Simulation summary

formula, case, functional, remark, result
the aqueous cleavage of the Si-O bond of Si(CH2CH2CF3)(OH)2-OSiH3 (a cluster model of a low-k film or a silane's monolayer) by H3PO4, "3 further explicit waters, etchant at 1 mol/L, associative path", LC-ωPBE-D3(BJ)/SMD//B3LYP-D4, this method missed its lab check; the change with temperature is unreliable; a lower path may exist, "log10 of the Eyring rate per bond in s⁻¹ (80 °C, 1 mol/L of etchant) -0.3; log10 of the Eyring rate per bond in s⁻¹ (160 °C, 1 mol/L of etchant) 0.1"
the aqueous cleavage of the Ti-O bond of Ti(OH)3-OTi(OH)3 (a cluster model of TiO2) by F⁻, "6 further explicit waters, etchant at 1 mol/L, a path on which the metal first binds the new group", LC-ωPBE-D3(BJ)/SMD//B3LYP-D4, "this method missed its lab check; the change with temperature is unreliable; the metal has fewer neighbors than in many solids, so may react far more easily than its film; the metal may hold too few waters; ωB97M-V's barriers on metals are below measured ones; forms with a further bridge, which can be much lower, were left out", "log10 of the Eyring rate per bond in s⁻¹ (80 °C, 1 mol/L of etchant) 7.2"
the aqueous cleavage of the Si-B bond of SiH2(OH)-BH3⁻ (a cluster model of boron-doped silicon) by water (helped by NH3), "3 further explicit waters, etchant at 1 mol/L, direct path with no adduct", LC-ωPBE-D3(BJ)/SMD//B3LYP-D4, this method missed its lab check; the change with temperature is unreliable, "log10 of the Eyring rate per bond in s⁻¹ (80 °C, 1 mol/L of etchant) -9.6"
"aqueous cleavage of the Si-H bond of Si(OH)-H on an edge of a ten-atom cage cut from silicon and capped with H, as on a (100) face (a cluster model of silicon) by F⁻ with NH4⁺", "3 further explicit waters, etchant at 1 mol/L, its parts already together, associative path", ωB97M-V/C-PCM//B3LYP-D4, this method missed its lab check; the change with temperature is unreliable, "log10 of the Eyring rate per bond in s⁻¹ (80 °C, 1 mol/L of preassociated etchant) 0.4"